Calculated properties

1. RhIrZnSn (F-43m): r2SCAN meta-GGA calculated band gap 0.00 eV
2. SrAu5Si2 (Immm): r2SCAN meta-GGA width of hyperbolic range 0.00 eV, mean interband ε2 from 800 to 2500 nm 30
3. TiNi5Pt6 (Cmmm): r2SCAN meta-GGA volume 13.4 Å³/atom
4. SnP4O12 (C2/c): r2SCAN shifted to the HSE06 gap refractive index at long wavelengths 1.59, electronic permittivity 2.54, refractive index at 589 nm 1.60, birefringence at long wavelengths 0.022, birefringence at 589 nm 0.022, Abbe number 75